Relaxed structures from a DFT study of Mo(PhMe)2 adsorbed on Mo(110) precovered with 9.1 NH per nm²

They can include metastable forms and reference structures, such as a clean host or a free molecule. Learned potentials proposed many of the starting structures, and made any amorphous part.

A slab (C14H32Mo101N16), relaxed in rev-vdW-DF2 with the first 50 atoms held:
163
Lattice="13.6343 0 0 -4.5448 12.8545 0 0 0 27.5" pbc="T T F"
Mo 0 0 6
Mo 2.727 0 6
Mo 5.454 0 6
Mo 8.181 0 6
Mo 10.907 0 6
Mo -0.909 2.571 6
Mo 1.818 2.571 6
Mo 4.545 2.571 6
Mo 7.272 2.571 6
Mo 9.998 2.571 6
Mo -1.818 5.142 6
Mo 0.909 5.142 6
Mo 3.636 5.142 6
Mo 6.363 5.142 6
Mo 9.089 5.142 6
Mo -2.727 7.713 6
Mo 0 7.713 6
Mo 2.727 7.713 6
Mo 5.454 7.713 6
Mo 8.181 7.713 6
Mo -3.636 10.284 6
Mo -0.909 10.284 6
Mo 1.818 10.284 6
Mo 4.545 10.284 6
Mo 7.272 10.284 6
Mo 0.909 1.286 8.226
Mo 3.636 1.286 8.226
Mo 6.363 1.286 8.226
Mo 9.089 1.286 8.226
Mo 11.816 1.286 8.226
Mo 0 3.856 8.226
Mo 2.727 3.856 8.226
Mo 5.454 3.856 8.226
Mo 8.181 3.856 8.226
Mo 10.907 3.856 8.226
Mo -0.909 6.427 8.226
Mo 1.818 6.427 8.226
Mo 4.545 6.427 8.226
Mo 7.272 6.427 8.226
Mo 9.999 6.427 8.226
Mo -1.818 8.998 8.226
Mo 0.909 8.998 8.226
Mo 3.636 8.998 8.226
Mo 6.363 8.998 8.226
Mo 9.089 8.998 8.226
Mo -2.727 11.569 8.226
Mo 0 11.569 8.226
Mo 2.727 11.569 8.226
Mo 5.454 11.569 8.226
Mo 8.181 11.569 8.226
Mo 0.036 0.023 10.438
Mo 2.752 0.002 10.447
Mo 10.911 0.001 10.438
Mo 9.991 2.542 10.444
Mo 4.482 2.569 10.426
Mo 9.008 5.12 10.425
Mo 11.766 5.122 10.424
Mo 0.015 7.719 10.44
Mo -3.53 10.313 10.421
Mo 5.484 0.004 10.485
Mo 1.777 2.565 10.466
Mo 7.248 2.551 10.466
Mo 12.705 2.568 10.452
Mo 0.827 5.139 10.453
Mo 3.547 5.122 10.464
Mo 6.264 5.127 10.451
Mo -2.719 7.716 10.469
Mo 2.729 7.715 10.47
Mo 5.454 7.711 10.459
Mo 8.179 7.733 10.459
Mo -0.816 10.297 10.452
Mo 1.902 10.291 10.464
Mo 4.616 10.288 10.465
Mo 7.351 10.315 10.452
Mo 3.673 12.841 10.454
Mo 6.307 1.343 12.578
Mo 9.602 6.389 12.617
Mo 9.489 9.014 12.633
Mo 8.341 11.491 12.582
Mo 11.862 1.202 12.669
Mo 0.941 1.254 12.704
Mo 3.636 1.298 12.66
Mo 2.659 3.919 12.7
Mo 5.412 3.879 12.719
Mo 8.1 3.884 12.661
Mo 10.709 3.865 12.689
Mo -1.315 6.355 12.67
Mo 1.404 6.391 12.704
Mo 4.135 6.415 12.708
Mo 6.889 6.365 12.707
Mo -1.44 8.987 12.654
Mo 6.768 9 12.685
Mo 1.294 9.056 12.698
Mo 4.058 9.058 12.715
Mo -2.637 11.578 12.697
Mo 0.041 11.576 12.716
Mo 9.094 1.276 12.767
Mo -0.143 3.844 12.781
Mo 5.642 11.548 12.786
Mo 2.856 11.614 12.776
N -0.025 7.714 13.73
N 8.209 7.696 13.708
N 10.893 7.691 13.688
N 2.721 7.723 13.757
N 5.466 7.697 13.776
N 10.482 0.381 13.999
N 7.55 0.487 13.969
N -0.464 2.139 13.96
N 9.368 2.975 14.001
N 1.289 4.732 14.015
N 4.05 4.732 14.002
N -1.574 4.779 13.999
N 6.825 4.761 14.019
N 7.079 10.626 13.991
N 1.424 10.672 13.972
N 4.207 10.671 14.033
H 8.256 7.699 14.738
H 10.865 7.664 14.72
C 2.18 1.359 14.799
H -0.042 7.697 14.762
H 2.721 7.727 14.788
H 5.467 7.705 14.807
C -1.138 11.553 14.847
C -0.287 12.792 14.773
C 1.35 0.116 14.873
C 3.64 1.26 14.944
H 10.533 0.372 15.026
H 7.595 0.525 14.995
H -0.524 2.172 14.988
H 9.378 2.949 15.027
H 6.791 4.724 15.045
H -1.621 4.809 15.025
H 1.3 4.773 15.043
H 3.999 4.776 15.028
H 9.655 9.954 14.972
H 1.487 10.694 15
H 7.133 10.657 15.017
H 4.248 2.144 15.15
H 1.73 2.3 15.118
H 4.238 10.705 15.06
C -2.586 11.659 15.101
H 0.755 12.724 15.086
H 0.316 0.212 15.202
H -0.673 10.644 15.233
C -3.379 10.52 15.712
H -2.695 9.812 16.207
H 9.556 10.908 16.47
Mo 2.885 0.143 16.689
H 0.547 2.734 17.62
H 2.093 3.621 17.607
H 4.22 2.468 18.153
C 1.499 2.875 18.157
H 5.463 0.302 18.281
C 3.665 1.54 18.319
C 2.244 1.576 18.283
C 4.373 0.309 18.351
H 0.436 0.337 18.476
C 1.529 0.331 18.456
C -0.895 11.931 18.526
H -0.36 10.983 18.6
C -2.305 11.971 18.65
H -2.861 11.037 18.759
H 1.262 3.301 19.148

A slab (C14H32Mo101N16), relaxed in rev-vdW-DF2 with the first 50 atoms held:
163
Lattice="13.6343 0 0 -4.5448 12.8545 0 0 0 27.5" pbc="T T F"
Mo 0 0 6
Mo 2.727 0 6
Mo 5.454 0 6
Mo 8.181 0 6
Mo 10.907 0 6
Mo -0.909 2.571 6
Mo 1.818 2.571 6
Mo 4.545 2.571 6
Mo 7.272 2.571 6
Mo 9.998 2.571 6
Mo -1.818 5.142 6
Mo 0.909 5.142 6
Mo 3.636 5.142 6
Mo 6.363 5.142 6
Mo 9.089 5.142 6
Mo -2.727 7.713 6
Mo 0 7.713 6
Mo 2.727 7.713 6
Mo 5.454 7.713 6
Mo 8.181 7.713 6
Mo -3.636 10.284 6
Mo -0.909 10.284 6
Mo 1.818 10.284 6
Mo 4.545 10.284 6
Mo 7.272 10.284 6
Mo 0.909 1.286 8.226
Mo 3.636 1.286 8.226
Mo 6.363 1.286 8.226
Mo 9.089 1.286 8.226
Mo 11.816 1.286 8.226
Mo 0 3.856 8.226
Mo 2.727 3.856 8.226
Mo 5.454 3.856 8.226
Mo 8.181 3.856 8.226
Mo 10.907 3.856 8.226
Mo -0.909 6.427 8.226
Mo 1.818 6.427 8.226
Mo 4.545 6.427 8.226
Mo 7.272 6.427 8.226
Mo 9.999 6.427 8.226
Mo -1.818 8.998 8.226
Mo 0.909 8.998 8.226
Mo 3.636 8.998 8.226
Mo 6.363 8.998 8.226
Mo 9.089 8.998 8.226
Mo -2.727 11.569 8.226
Mo 0 11.569 8.226
Mo 2.727 11.569 8.226
Mo 5.454 11.569 8.226
Mo 8.181 11.569 8.226
Mo 0.042 0.02 10.428
Mo 10.914 0.022 10.423
Mo 9.982 2.548 10.443
Mo 4.484 2.561 10.42
Mo 0.819 5.131 10.445
Mo -0.001 7.71 10.443
Mo -3.539 10.317 10.442
Mo 3.654 12.85 10.432
Mo -1.788 12.851 10.446
Mo 5.476 0.002 10.481
Mo 7.244 2.541 10.451
Mo 1.782 2.56 10.459
Mo 12.699 2.557 10.471
Mo 3.544 5.123 10.457
Mo 6.271 5.118 10.454
Mo 9.006 5.122 10.452
Mo 11.737 5.128 10.451
Mo -2.724 7.735 10.467
Mo 2.723 7.721 10.462
Mo 5.446 7.718 10.455
Mo 8.179 7.747 10.471
Mo -0.82 10.294 10.451
Mo 1.891 10.289 10.459
Mo 4.616 10.305 10.464
Mo 7.353 10.329 10.455
Mo 6.343 1.36 12.569
Mo 8.259 11.565 12.59
Mo 0.988 1.247 12.691
Mo 3.659 1.296 12.661
Mo 9.102 1.276 12.694
Mo 11.849 1.307 12.667
Mo 2.67 3.922 12.689
Mo 5.394 3.892 12.709
Mo 8.066 3.919 12.701
Mo -1.331 6.356 12.688
Mo 1.392 6.406 12.694
Mo 4.118 6.427 12.697
Mo 6.837 6.418 12.693
Mo 9.57 6.389 12.686
Mo -1.468 8.981 12.651
Mo 6.766 9.036 12.696
Mo 9.477 9.003 12.678
Mo 1.266 9.063 12.695
Mo 4.028 9.052 12.693
Mo 5.589 11.539 12.706
Mo -2.652 11.576 12.69
Mo 0.028 11.581 12.722
Mo -0.085 3.86 12.757
Mo 10.758 3.859 12.755
Mo 2.823 11.616 12.768
N -0.035 7.715 13.734
N 2.702 7.738 13.75
N 10.883 7.696 13.735
N 5.439 7.731 13.764
N 8.163 7.715 13.75
N -0.374 2.146 13.918
N 7.617 0.505 13.96
N 10.48 2.135 13.975
N -1.456 4.767 14.001
N 1.319 4.752 14.004
N 4.038 4.759 13.992
N 6.745 4.801 14
N 9.433 4.804 13.992
N 1.411 10.672 13.979
N 4.194 10.689 13.993
N 6.998 10.691 13.993
C 2.198 1.361 14.782
H -0.042 7.698 14.766
H 2.713 7.745 14.781
H 5.444 7.725 14.795
H 8.178 7.711 14.782
H 10.894 7.678 14.767
C -1.149 11.541 14.845
C -0.286 12.776 14.784
C 1.352 0.12 14.854
H -0.467 2.196 14.942
H 9.625 9.966 14.938
H 7.652 0.524 14.987
C 3.654 1.248 14.956
H 10.485 2.191 15
H -1.505 4.775 15.027
H 1.319 4.786 15.032
H 3.986 4.8 15.018
H 6.727 4.812 15.026
H 9.342 4.809 15.016
H 1.47 10.685 15.008
H 4.292 10.703 15.016
H 6.993 10.727 15.02
H 1.755 2.3 15.115
C -2.598 11.659 15.096
H 0.754 12.698 15.1
H 0.32 0.227 15.188
H 4.268 2.128 15.159
H -0.691 10.628 15.23
C -3.412 10.528 15.688
H -2.748 9.808 16.193
H 9.509 10.92 16.431
Mo 2.872 0.128 16.682
H 0.646 2.824 17.592
H 2.233 3.634 17.58
C 1.601 2.921 18.132
H 4.302 2.385 18.17
H 5.439 0.166 18.309
C 3.701 1.484 18.329
C 2.284 1.589 18.263
C 4.35 0.224 18.363
C 1.509 0.378 18.442
H 0.417 0.436 18.457
C -0.979 11.878 18.515
H -0.49 10.906 18.597
C -2.385 11.991 18.645
H -2.988 11.084 18.746
H 1.381 3.364 19.119

A slab (C14H32Mo101N16), relaxed in rev-vdW-DF2 with the first 50 atoms held:
163
Lattice="13.6343 0 0 -4.5448 12.8545 0 0 0 27.5" pbc="T T F"
Mo 0 0 6
Mo 2.727 0 6
Mo 5.454 0 6
Mo 8.181 0 6
Mo 10.907 0 6
Mo -0.909 2.571 6
Mo 1.818 2.571 6
Mo 4.545 2.571 6
Mo 7.272 2.571 6
Mo 9.998 2.571 6
Mo -1.818 5.142 6
Mo 0.909 5.142 6
Mo 3.636 5.142 6
Mo 6.363 5.142 6
Mo 9.089 5.142 6
Mo -2.727 7.713 6
Mo 0 7.713 6
Mo 2.727 7.713 6
Mo 5.454 7.713 6
Mo 8.181 7.713 6
Mo -3.636 10.284 6
Mo -0.909 10.284 6
Mo 1.818 10.284 6
Mo 4.545 10.284 6
Mo 7.272 10.284 6
Mo 0.909 1.286 8.226
Mo 3.636 1.286 8.226
Mo 6.363 1.286 8.226
Mo 9.089 1.286 8.226
Mo 11.816 1.286 8.226
Mo 0 3.856 8.226
Mo 2.727 3.856 8.226
Mo 5.454 3.856 8.226
Mo 8.181 3.856 8.226
Mo 10.907 3.856 8.226
Mo -0.909 6.427 8.226
Mo 1.818 6.427 8.226
Mo 4.545 6.427 8.226
Mo 7.272 6.427 8.226
Mo 9.999 6.427 8.226
Mo -1.818 8.998 8.226
Mo 0.909 8.998 8.226
Mo 3.636 8.998 8.226
Mo 6.363 8.998 8.226
Mo 9.089 8.998 8.226
Mo -2.727 11.569 8.226
Mo 0 11.569 8.226
Mo 2.727 11.569 8.226
Mo 5.454 11.569 8.226
Mo 8.181 11.569 8.226
Mo 0.026 0.03 10.443
Mo 5.457 0.005 10.446
Mo 8.212 0.003 10.448
Mo 10.928 0.005 10.42
Mo 4.494 2.549 10.438
Mo 12.715 2.56 10.434
Mo 0.827 5.139 10.444
Mo 8.995 5.131 10.441
Mo 0.001 7.717 10.441
Mo -3.541 10.311 10.438
Mo 1.784 2.561 10.461
Mo 7.225 2.55 10.456
Mo 9.973 2.551 10.452
Mo 3.547 5.125 10.462
Mo 6.28 5.123 10.457
Mo 11.736 5.118 10.45
Mo -2.724 7.736 10.468
Mo 2.721 7.721 10.466
Mo 5.447 7.716 10.456
Mo 8.179 7.745 10.473
Mo -0.825 10.297 10.455
Mo 1.894 10.306 10.464
Mo 4.627 10.292 10.451
Mo 7.347 10.32 10.457
Mo -1.805 12.853 10.454
Mo 9.108 1.286 12.609
Mo 6.394 1.357 12.621
Mo 8.306 11.505 12.572
Mo 0.932 1.255 12.702
Mo 3.667 1.306 12.661
Mo 11.807 1.283 12.68
Mo 2.66 3.918 12.689
Mo 5.362 3.933 12.693
Mo 10.809 3.915 12.679
Mo -1.319 6.389 12.676
Mo 1.393 6.407 12.698
Mo 4.112 6.432 12.703
Mo 6.848 6.408 12.696
Mo 9.56 6.359 12.692
Mo -1.471 8.997 12.66
Mo 6.754 9.036 12.7
Mo 9.476 8.993 12.677
Mo 1.25 9.051 12.692
Mo 4.047 9.067 12.704
Mo -2.648 11.583 12.685
Mo 0.042 11.614 12.723
Mo 2.787 11.556 12.69
Mo -0.085 3.842 12.757
Mo 8.088 3.85 12.775
Mo 5.564 11.601 12.79
N -0.035 7.721 13.747
N 8.173 7.702 13.745
N 10.885 7.687 13.73
N 5.434 7.733 13.769
N 2.701 7.754 13.751
N 10.412 0.469 13.99
N 7.789 2.103 13.967
N -0.459 2.157 13.955
N -1.447 4.785 13.971
N 1.31 4.757 14.003
N 4.022 4.766 13.997
N 6.728 4.795 14.004
N 9.492 4.754 14.011
N 1.405 10.681 13.965
N 4.132 10.715 14.012
N 7.017 10.682 13.988
C 2.181 1.376 14.777
H -0.04 7.697 14.779
H 5.428 7.739 14.8
H 8.201 7.689 14.776
H 10.905 7.675 14.762
H 2.705 7.754 14.783
C -0.296 12.801 14.801
C 1.34 0.132 14.854
H 9.654 9.964 14.942
C -1.15 11.566 14.873
H 10.388 0.481 15.016
C 3.637 1.273 14.955
H 7.798 2.1 14.994
H -0.507 2.215 14.983
H -1.547 4.79 14.993
H 1.309 4.79 15.031
H 3.993 4.795 15.024
H 6.644 4.786 15.028
H 9.522 4.778 15.037
H 1.507 10.693 14.99
H 4.103 10.713 15.04
H 7.082 10.731 15.013
H 1.73 2.317 15.094
C -2.598 11.678 15.111
H 0.743 12.729 15.126
H 0.309 0.236 15.19
H 4.246 2.155 15.161
H -0.686 10.655 15.254
C -3.408 10.542 15.699
H -2.743 9.838 16.225
H 9.494 10.932 16.423
Mo 2.846 0.168 16.691
H 0.611 2.864 17.562
H 2.195 3.681 17.572
C 1.558 2.966 18.116
H 4.257 2.436 18.185
H 5.398 0.219 18.341
C 3.657 1.534 18.343
C 2.241 1.636 18.262
C 4.309 0.275 18.382
C 1.466 0.424 18.432
H 0.374 0.481 18.437
C -1.02 11.93 18.539
H -0.53 10.959 18.628
C -2.428 12.039 18.651
H -3.029 11.131 18.752
H 1.321 3.411 19.099

A slab (C14H32Mo101N16), relaxed in rev-vdW-DF2 with the first 50 atoms held:
163
Lattice="13.6343 0 0 -4.5448 12.8545 0 0 0 27.5" pbc="T T F"
Mo 0 0 6
Mo 2.727 0 6
Mo 5.454 0 6
Mo 8.181 0 6
Mo 10.907 0 6
Mo -0.909 2.571 6
Mo 1.818 2.571 6
Mo 4.545 2.571 6
Mo 7.272 2.571 6
Mo 9.998 2.571 6
Mo -1.818 5.142 6
Mo 0.909 5.142 6
Mo 3.636 5.142 6
Mo 6.363 5.142 6
Mo 9.089 5.142 6
Mo -2.727 7.713 6
Mo 0 7.713 6
Mo 2.727 7.713 6
Mo 5.454 7.713 6
Mo 8.181 7.713 6
Mo -3.636 10.284 6
Mo -0.909 10.284 6
Mo 1.818 10.284 6
Mo 4.545 10.284 6
Mo 7.272 10.284 6
Mo 0.909 1.286 8.226
Mo 3.636 1.286 8.226
Mo 6.363 1.286 8.226
Mo 9.089 1.286 8.226
Mo 11.816 1.286 8.226
Mo 0 3.856 8.226
Mo 2.727 3.856 8.226
Mo 5.454 3.856 8.226
Mo 8.181 3.856 8.226
Mo 10.907 3.856 8.226
Mo -0.909 6.427 8.226
Mo 1.818 6.427 8.226
Mo 4.545 6.427 8.226
Mo 7.272 6.427 8.226
Mo 9.999 6.427 8.226
Mo -1.818 8.998 8.226
Mo 0.909 8.998 8.226
Mo 3.636 8.998 8.226
Mo 6.363 8.998 8.226
Mo 9.089 8.998 8.226
Mo -2.727 11.569 8.226
Mo 0 11.569 8.226
Mo 2.727 11.569 8.226
Mo 5.454 11.569 8.226
Mo 8.181 11.569 8.226
Mo 1.739 2.556 10.443
Mo 4.494 2.564 10.428
Mo -3.615 10.281 10.41
Mo 4.6 10.29 10.425
Mo 7.326 10.285 10.448
Mo -1.839 12.84 10.409
Mo 6.321 12.849 10.437
Mo 8.136 0 10.452
Mo 9.912 2.541 10.465
Mo 7.186 2.559 10.467
Mo 12.635 2.551 10.471
Mo -1.808 5.137 10.458
Mo 0.897 5.145 10.451
Mo 3.636 5.13 10.467
Mo 6.373 5.149 10.462
Mo 9.092 5.148 10.479
Mo -2.648 7.721 10.456
Mo 0.083 7.735 10.46
Mo 2.817 7.75 10.458
Mo 5.545 7.734 10.465
Mo 8.263 7.72 10.451
Mo -0.903 10.286 10.455
Mo 1.847 10.307 10.461
Mo 0.861 12.844 10.476
Mo 9.078 12.839 10.481
Mo 2.337 3.871 12.64
Mo -1.759 9.021 12.629
Mo 2.827 11.546 12.593
Mo 0.043 11.601 12.649
Mo 5.467 11.559 12.551
Mo 8.106 11.566 12.595
Mo 0.882 1.291 12.678
Mo 3.486 1.328 12.685
Mo 9.043 1.286 12.735
Mo 11.793 1.265 12.748
Mo -0.357 3.794 12.709
Mo 5.056 3.805 12.697
Mo 7.763 3.797 12.718
Mo 10.511 3.8 12.695
Mo 10.392 6.421 12.671
Mo -0.553 6.477 12.699
Mo 2.211 6.492 12.675
Mo 4.958 6.455 12.698
Mo 7.698 6.462 12.711
Mo 0.939 8.993 12.714
Mo 3.693 9.003 12.734
Mo 6.437 8.975 12.732
Mo 9.215 8.996 12.716
Mo -2.701 11.539 12.691
Mo 6.244 1.282 12.794
N 9.101 5.114 13.748
N 11.816 5.12 13.743
N 0.913 5.174 13.714
N 3.619 5.163 13.717
N 6.359 5.14 13.762
N 9.46 10.698 13.92
N 1.497 12.349 13.939
N 2.236 0.288 13.989
N 7.683 2.148 14.029
N -0.417 2.156 14.021
N 4.802 2.203 14.031
N 10.433 2.168 13.993
N -0.495 8.139 13.986
N 2.296 8.119 13.977
N 5.053 8.102 14
N 7.846 8.111 14.011
H 0.939 5.18 14.743
H 3.558 5.162 14.746
H 6.348 5.137 14.794
H 9.139 5.126 14.779
H 11.797 5.124 14.775
H 9.429 10.717 14.946
H 2.239 0.251 15.014
H -0.471 2.13 15.045
H 10.372 2.211 15.017
H 2.315 8.025 14.998
H 5.111 8.087 15.025
H -0.464 8.168 15.011
H 7.839 8.157 15.038
H 1.496 12.303 14.964
H 7.692 2.143 15.057
H 4.755 2.192 15.057
H 2.212 2.677 15.638
C 2.137 2.879 16.724
H -0.378 3.982 16.892
C 1.777 4.317 16.97
C 0.411 4.734 16.994
H 1.373 2.202 17.135
H 3.842 5.011 17.127
C 2.79 5.314 17.116
H 3.105 2.628 17.184
C 0.064 6.106 17.156
H -0.989 6.404 17.179
C 2.45 6.69 17.271
C 1.085 7.087 17.287
H 3.24 7.437 17.391
H 0.823 8.14 17.422
Mo 1.392 5.497 18.892
H 11.523 5.346 20.112
H -1.65 7.052 20.343
H 2.003 2.872 20.363
H -0.42 3.518 20.385
C 1.721 3.918 20.5
C 0.347 4.285 20.515
H 3.78 4.633 20.637
C 2.724 4.912 20.656
C -0.047 5.646 20.669
C -1.5 6.029 20.717
C 2.349 6.271 20.815
C 0.973 6.633 20.815
H 3.115 7.042 20.921
H 0.689 7.683 20.921
H -1.879 5.992 21.752

A slab (H16Mo100N16), relaxed in rev-vdW-DF2 with the first 50 atoms held:
132
Lattice="13.6343 0 0 -4.5448 12.8545 0 0 0 27.5" pbc="T T F"
Mo 0 0 6
Mo 2.727 0 6
Mo 5.454 0 6
Mo 8.181 0 6
Mo 10.907 0 6
Mo -0.909 2.571 6
Mo 1.818 2.571 6
Mo 4.545 2.571 6
Mo 7.272 2.571 6
Mo 9.998 2.571 6
Mo -1.818 5.142 6
Mo 0.909 5.142 6
Mo 3.636 5.142 6
Mo 6.363 5.142 6
Mo 9.089 5.142 6
Mo -2.727 7.713 6
Mo 0 7.713 6
Mo 2.727 7.713 6
Mo 5.454 7.713 6
Mo 8.181 7.713 6
Mo -3.636 10.284 6
Mo -0.909 10.284 6
Mo 1.818 10.284 6
Mo 4.545 10.284 6
Mo 7.272 10.284 6
Mo 0.909 1.286 8.226
Mo 3.636 1.286 8.226
Mo 6.363 1.286 8.226
Mo 9.089 1.286 8.226
Mo 11.816 1.286 8.226
Mo 0 3.856 8.226
Mo 2.727 3.856 8.226
Mo 5.454 3.856 8.226
Mo 8.181 3.856 8.226
Mo 10.907 3.856 8.226
Mo -0.909 6.427 8.226
Mo 1.818 6.427 8.226
Mo 4.545 6.427 8.226
Mo 7.272 6.427 8.226
Mo 9.999 6.427 8.226
Mo -1.818 8.998 8.226
Mo 0.909 8.998 8.226
Mo 3.636 8.998 8.226
Mo 6.363 8.998 8.226
Mo 9.089 8.998 8.226
Mo -2.727 11.569 8.226
Mo 0 11.569 8.226
Mo 2.727 11.569 8.226
Mo 5.454 11.569 8.226
Mo 8.181 11.569 8.226
Mo 0.029 0.031 10.443
Mo 2.756 0.011 10.418
Mo 9.988 2.538 10.446
Mo 1.771 2.578 10.449
Mo 4.49 2.574 10.425
Mo 9.012 5.118 10.427
Mo 11.766 5.122 10.431
Mo -3.542 10.308 10.419
Mo -0.809 10.289 10.445
Mo 10.922 0.001 10.46
Mo 7.245 2.55 10.473
Mo 12.693 2.571 10.457
Mo 0.828 5.136 10.468
Mo 3.548 5.123 10.47
Mo 6.265 5.131 10.453
Mo -2.719 7.716 10.471
Mo 0.015 7.72 10.454
Mo 2.721 7.712 10.471
Mo 5.449 7.711 10.459
Mo 8.175 7.724 10.454
Mo 1.911 10.283 10.468
Mo 4.62 10.289 10.468
Mo 7.348 10.312 10.456
Mo 0.946 12.85 10.475
Mo 3.671 12.84 10.465
Mo 1.004 1.249 12.622
Mo 3.637 1.315 12.575
Mo 6.257 1.34 12.613
Mo 9.602 6.394 12.62
Mo 9.494 9.016 12.644
Mo 8.408 11.482 12.646
Mo -2.636 11.553 12.584
Mo -0.009 11.606 12.626
Mo 11.903 1.207 12.699
Mo 10.727 3.844 12.688
Mo 2.672 3.885 12.734
Mo 5.398 3.875 12.747
Mo 8.103 3.887 12.655
Mo -1.318 6.349 12.682
Mo 1.396 6.395 12.714
Mo 4.129 6.423 12.709
Mo 6.888 6.368 12.705
Mo -1.455 9.006 12.678
Mo 6.762 9.007 12.678
Mo 1.272 9.082 12.713
Mo 4.028 9.074 12.714
Mo 9.091 1.268 12.771
Mo -0.124 3.821 12.789
Mo 2.82 11.618 12.778
Mo 5.642 11.553 12.79
N -0.036 7.723 13.737
N 8.205 7.703 13.707
N 10.888 7.689 13.703
N 2.707 7.739 13.759
N 5.457 7.712 13.764
N 10.498 0.385 13.999
N 7.539 0.504 13.964
N -0.318 2.069 13.972
N 9.373 2.974 13.993
N 1.298 4.739 14.015
N -1.561 4.753 14.001
N 4.046 4.774 14.009
N 6.82 4.755 14.017
N 7.076 10.615 13.988
N 4.186 10.688 14.029
N 1.302 10.762 13.975
H 8.254 7.713 14.738
H 10.857 7.672 14.734
H -0.058 7.716 14.768
H 2.715 7.74 14.79
H 5.461 7.719 14.794
H 10.55 0.366 15.025
H 7.523 0.513 14.99
H -0.3 2.055 14.998
H 9.389 2.944 15.019
H 1.302 4.736 15.043
H 6.79 4.722 15.043
H -1.619 4.778 15.027
H 3.991 4.783 15.035
H 7.168 10.63 15.01
H 1.289 10.829 14.999
H 4.224 10.72 15.056
